First-principles data

compound; symmetry; case; theory; remark; result
Zr3MoAu2; P4/mmm; -; DFT (PBEsol); -; "frequency of the lowest Γ-point optical mode (negative values denote imaginary frequencies) 51.17 cm^-1; phonon-limited basal-plane resistivity at 300 K 50.79 micro-ohm cm; phonon-induced electrical resistivity in the c direction at 300 K 70.62 micro-ohm cm; electron-phonon coupling strength λ 0.854; electron mean free path at 300 K 2.403 nm"
MoNi₃; P6₃/mmc, no. 194; -; r2SCAN+rVV10; -; ΔH_f 0.01 eV per atom
KNCO; R3m, no. 160; -; hybrid DFT (HSE06); -; calculated lowest direct band-gap energy E_dir 6.019 eV
CdZnPb₂Bi₄; I-4, no. 82; -; PET-OMAD-S (machine-learned potential); -; bulk modulus B 35 GPa
CdIn₄P₄Se; R3m, no. 160; -; SevenNet-0 (machine-learned potential); without LO-TO splitting; ω_max(Γ) 318 cm^-1
zincblende beryllium selenide; F-43m, no. 216; +3% biaxial strain in the (001) plane; GFN1-xTB (tight binding); -; "E(ε) − E(0) 15.12 meV per atom; mean in-plane normal stress in the tension-positive convention 4.553 GPa"
YCuSe₂; R-3m, no. 166; -; hybrid DFT (HSE06); -; calculated E_g 2.62 eV
InGa5P6; P-4m2; -; DFT (r2SCAN); -; calculated E_g 1.76 eV
Nb₅Bi; Cmmm, no. 65; -; WC; -; DOS near E_F (about ±0.4 eV) 0.832 states/eV per atom
Ag₂AsS₃; Imm2, no. 44; -; optB88-vdW; -; ΔH_f -0.23 eV per atom
NaSrAlF₆; P312, no. 149; -; DFT (r2SCAN); doubtful: two programs disagree under PBEsol; calculated lowest direct band-gap energy E_dir 7.889 eV
alpha-SnS; Pnma; -2.25% uniaxial strain along [010], other dimensions held; DFT (r2SCAN); -; "E(ε) − E(0) 3.273 meV per atom; uniaxial stress σ (positive in tension) -1.861 GPa"